Computed values

DFT-HSE06 run on hexagonal ordered In₀.₅Al₀.₅N (space group P6̄m2, #187) finished: computed smallest direct gap = 2.389 eV; vs experiment: In0.5Al0.5N (alloy, wurtzite, P63mc): optical gap 2.56 eV (film, sputtered on sapphire, degenerate n-type 10^20-10^21 cm-3, Burstein-Moss shifted)